We ran transition-state theory on HSE06-D3(BJ)//r2SCAN+rVV10 on the reaction NH2* + aniline → NHPh* + NH3 on amorphous Si2N2O slab bearing NH2 (1.7 nm⁻²), OH (3.4 nm⁻²) and NH (3.4 nm⁻²) (10 Pa gas pressure, 1.18 nm² cell) (remark: r2SCAN+rVV10 missed its lab check on sticking probabilities; a lower path may exist; its edge-sharing tetrahedra may be unusually reactive; one patch of a glass that a learned potential made; the slab has a lower form) and found that its base-10 logarithm of the per-site net rate in s⁻¹ at 150 °C, assuming no competing reactions is -10.5, its base-10 logarithm of the per-site net rate in s⁻¹ at 250 °C, assuming no competing reactions is -8.8, its base-10 logarithm of the per-site net rate in s⁻¹ at 350 °C, assuming no competing reactions is -7.7 and its base-10 logarithm of the per-site net rate in s⁻¹ at 450 °C, assuming no competing reactions is -6.8.

When the reaction O-H* + Hf(NMe2)4 → O-Hf(NMe2)3* + HNMe2 (Hf(NMe2)4 = tetrakis(dimethylamido)hafnium) at a full inhibitor layer of methanesulfonic acid (bound by MeSO3H + OH* → CH3SO3* + H2O; 4.2 per nm²) on amorphous HfO2 with 6.7 OH per nm² (1.19 nm² cell, gas at 10 Pa) is calculated with transition-state theory on rev-vdW-DF2//r2SCAN+rVV10 (remark: not checked against measurements; a surface atom is drawn up, over an unknown barrier; from a constrained structure, not a true saddle; one patch of a glass that a learned potential made; other bonds change too; the top may be a constrained point on the way into the layer; with estimated vibrations), the base-10 logarithm of the per-site net rate in s⁻¹ at 150 °C, assuming no competing reactions is -16.5, the base-10 logarithm of the per-site net rate in s⁻¹ at 250 °C, assuming no competing reactions is -14.9 and the base-10 logarithm of the per-site net rate in s⁻¹ at 350 °C, assuming no competing reactions is -13.7.